Simulation summary

crystal, system, method, remark, "core-level Ti 2p3/2 binding energy (from the Fermi level, calibrated to one measured line) [eV]"
"TiN(111), with a full layer of O in the places of the next N, and H on one O in three", "surface Ti atom (bonded to 3 O, and to 2 O of the adsorbate; 0.8 Å above the adsorbate-free surface's top heavy atom) beside intact adsorbed O2, coverage 1.08 per nm²", RPBE ΔSCF on r2SCAN+rVV10 geometries, "its lab check passed, but had no case like this; an idealized termination; its calibration, in a metal, may not carry over; at best metastable, as a reacted form is lower; a bond of the surface opens", 455.93
clean C54-TiSi₂(001), "surface Ti atom (bonded to 8 Si, and to Cl of the adsorbate; 0.1 Å above the adsorbate-free surface's top heavy atom) beside intact adsorbed MoO2Cl2, adsorption density 0.64 nm⁻²", r2SCAN ΔSCF on r2SCAN+rVV10 geometries, "its lab check passed, but had no case like this; the thin slab distorts; the surface is metastable, as it has a lower form; partly dissociated, with a bond stretched by over 18%; its calibration, in a metal, may not carry over; at best metastable, as a reacted form is lower", 454.10